Within DFT-r2SCAN, Ag$_{2}$Ni$_{4}$MoTi (P-4m2) is found to have a mean atomic volume of 13.5 Å³ per atom.